Calculated properties

Q: What does r2SCAN give for the orthorhombic MoCoNi₂Si₅ (010) surface (Imm2, orthorhombic) (5.7 Å film)?
A: The work function is 4.7 eV.

Q: What does HSE06 give for a (101̄0) thin film of LaRhGa (about 12 Å thick (on the ordered crystal's own axes), with Y for the outermost La)?
A: The work function is 3.0 eV.

Q: What does rev-vdW-DF2 give for an isolated sheet of trigonal WMo₂O₈ (P3̄m1, trigonal) (1 layer)?
A: The work function is 6.1 eV.

Q: What does PBEsol give for the (110) surface of Nb2Ru3Al (P4/mmm) (8.8 Å film)?
A: The work function is 4.5 eV.

Q: What does PBEsol give for the orthorhombic TaW₃ (010) surface (Immm, orthorhombic) (6.7 Å film)?
A: The work function is 4.9 eV.

Q: What does optB88-vdW give for the hexagonal LaIrSb (101̄0) surface (P6̄2m, hexagonal) (6.5 Å film)?
A: The work function is 2.2 eV.

Q: What does LDA give for the orthorhombic LaAlGe₂ (001) surface (Cmcm, orthorhombic) (9.4 Å film)?
A: The work function is 3.7 eV.

Task: estimate the HSE06 result for a (101̄0) thin film of Hf₂Mn₃Fe (about 12 Å thick (on the ordered crystal's own axes)) (remark: doubtful).
Answer: work function 3.8 eV

Task: estimate the PBEsol result for the monoclinic Zr₃Co₂Ga₄ (010) surface (C2/m, monoclinic) (8.1 Å film).
Answer: work function 4.3 eV

Q: What does MS-PBEl give for the (110) surface of Zr2VN2 (C2/m) (8.2 Å film)?
A: The work function is 2.7 eV.

Q: What does PBEsol give for the (100) surface of LaGa3Al (I4mm) (4.5 Å film)?
A: The work function is 4.3 eV.

Task: estimate the LDA result for the (11-20) surface of MoMnGaC (P-3m1) (7.4 Å film).
Answer: work function 4.2 eV